First-principles data

Within PBEsol, Al2N4ScY in R-3m, no. 166 is found to have an elastic constant C13 of 96.76 GPa, an elastic constant C33 of 465.0 GPa and an elastic constant C44 of 123.6 GPa.